Simulation summary

LiNbO3-type LiTaO3, nickel in an interstitial position
functional: r2SCAN
minimum Ni–O interatomic distance in charge state +4: 1.85 Å
minimum Ni–O interatomic distance in charge state +3: 1.88 Å
minimum Ni–O interatomic distance in charge state +2: 2.04 Å
minimum Ni–O interatomic distance in charge state 0: 1.82 Å

ferroelectric LiNbO3 (R3c), nickel on the lithium site
functional: DD-RSH-CAM
minimum Ni–O interatomic distance in charge state +3: 2.02 Å
off-center displacement of Ni (charge state +3): 0.07 Å
minimum Ni–O interatomic distance in charge state +2: 1.96 Å
off-center displacement of Ni (charge state +2): 0.15 Å
minimum Ni–O interatomic distance in charge state +1: 2.08 Å
off-center displacement of Ni (charge state +1): 0.15 Å

beta-Ga2O3 (C2/m), interstitial Ni
functional: DD-RSH-CAM
minimum Ni–O interatomic distance in charge state +4: 1.94 Å
minimum Ni–O interatomic distance in charge state +3: 1.83 Å
minimum Ni–O interatomic distance in charge state +2: 1.91 Å
minimum Ni–O interatomic distance in charge state +1: 1.84 Å

rutile (TiO2), nickel on the titanium site
functional: DD-RSH-CAM
remark: this charge state isn't settled
minimum Ni–O interatomic distance in charge state 0: 1.90 Å
off-center displacement of Ni (charge state 0): 0.14 Å
minimum Ni–O interatomic distance in charge state -2: 2.06 Å
off-center displacement of Ni (charge state -2): 0.00 Å
minimum Ni–O interatomic distance in charge state -4: 2.05 Å
off-center displacement of Ni (charge state -4): 0.01 Å

rutile SnO2 (P42/mnm), Ni on Sn's site
functional: HSE06
minimum Ni–O interatomic distance in charge state +2: 1.82 Å
off-center displacement of Ni (charge state +2): 0.22 Å
minimum Ni–O interatomic distance in charge state +1: 1.83 Å
off-center displacement of Ni (charge state +1): 0.12 Å
minimum Ni–O interatomic distance in charge state 0: 1.92 Å
off-center displacement of Ni (charge state 0): 0.00 Å

tausonite (SrTiO3), nickel on the titanium site
functional: HSE06
remark: this charge state isn't settled
minimum Ni–O interatomic distance in charge state 0: 1.87 Å
off-center displacement of Ni (charge state 0): 0.02 Å
minimum Ni–O interatomic distance in charge state -2: 2.04 Å
off-center displacement of Ni (charge state -2): 0.00 Å
minimum Ni–O interatomic distance in charge state -4: 2.03 Å
off-center displacement of Ni (charge state -4): 0.01 Å

bixbyite In2O3, nickel on the indium site, site 8a, first coordination shell 6 × O, average site–O distance 2.18 Å
functional: DD-RSH-CAM
minimum Ni–O interatomic distance in charge state +1: 2.04 Å
off-center displacement of Ni (charge state +1): 0.00 Å
minimum Ni–O interatomic distance in charge state 0: 2.03 Å
off-center displacement of Ni (charge state 0): 0.00 Å
minimum Ni–O interatomic distance in charge state -1: 2.17 Å
off-center displacement of Ni (charge state -1): 0.00 Å

hexagonal La2O3 (P-3m1), nickel in an interstitial position
functional: r2SCAN
minimum Ni–O interatomic distance in charge state +4: 1.99 Å
minimum Ni–O interatomic distance in charge state +3: 1.78 Å
minimum Ni–O interatomic distance in charge state +2: 2.20 Å
minimum Ni–O interatomic distance in charge state +1: 1.91 Å
minimum Ni–O interatomic distance in charge state 0: 1.78 Å
minimum Ni–O interatomic distance in charge state -2: 2.20 Å